r2SCAN meta-GGA predicts that orthorhombic intermetallic Ti2TaIr3 [No. 51] has a 3d-projected electron count per Ti site in the occupied bands of 2.8, a barycentre of the filled part of the Ti 3d band referenced to the Fermi energy of -2.72 eV, a 5d-projected electron count per Ta site in the occupied bands of 3.9, a barycentre of the filled part of the Ta 5d band referenced to the Fermi energy of -3.18 eV, a 5d-projected electron count per Ir site in the occupied bands of 7.9 and a barycentre of the filled part of the Ir 5d band referenced to the Fermi energy of -3.53 eV.
r2SCAN meta-GGA predicts that tetragonal intermetallic NbPtGa2 [No. 123] has a resistivity–mean free path product along the worst axis of 11.6 ×10⁻¹⁶ Ω m².
r2SCAN meta-GGA predicts that tetragonal intermetallic Nb2VRh9 [No. 123] has a V quadrupolar coupling constant CQ (absolute value) of 0.133 MHz and a highest NQR transition frequency for V of 0.029 MHz.
HSE06 hybrid DFT gives alpha-Na2NpO4 a calculated bandgap of 3.43 eV.
r2SCAN+rVV10 gives AgTaCl6 [R-3] a cell volume per atom of 24.0 Å³/atom.
r2SCAN meta-GGA gives rhombohedral Y3ScS6 (yttrium scandium sulfide) [No. 148] a bulk modulus B0 of 72 GPa.
r2SCAN+rVV10 gives monoclinic CuHPO3·2H2O [No. 14] a 3d-projected electron count per Cu site in the occupied bands of 9.2, a copper 3d band centre (filled states only, valence band top at zero) of -1.88 eV, a 1s-projected electron count per H site in the occupied bands of 0.5, a hydrogen 1s band centre (filled states only, valence band top at zero) of -6.52 eV, a 3p-projected electron count per P site in the occupied bands of 1.5 and a phosphorus 3p band centre (filled states only, valence band top at zero) of -6.11 eV.
r2SCAN+rVV10 gives Rb2NpTaS6 [R-3m] a 4p-projected electron count per Rb site in the occupied bands of 6.0, a rubidium 4p band centre (filled states only, valence band top at zero) of -10.34 eV, a 6d-projected electron count per Np site in the occupied bands of 2.7, a 5f-projected electron count per Np site in the occupied bands of 3.9, a neptunium 5f band centre (filled states only, valence band top at zero) of -1.47 eV and a 5d-projected electron count per Ta site in the occupied bands of 3.5.
r2SCAN meta-GGA gives DyOsB4 [Pbam] a mean imaginary part of the interband dielectric function from 800 to 2500 nm of 20.
r2SCAN meta-GGA gives tetragonal Ca2Ni3AgSb4 (calcium nickel silver antimonide) [No. 115] a Fermi-level density of states g(EF) in the presence of SOC of 0.38 per eV per atom.
r2SCAN meta-GGA gives Rb3LiPu2O6 [C2/m] a cell volume per atom of 17.1 Å³/atom.
r2SCAN meta-GGA gives cubic intermetallic Ta2NbMo [No. 225] a DOS at EF of 1.06 per eV per atom.